According to r2SCAN, UNi4As2 (space group P42/mnm) has a shear modulus of 51 GPa and a Young's modulus of 138 GPa.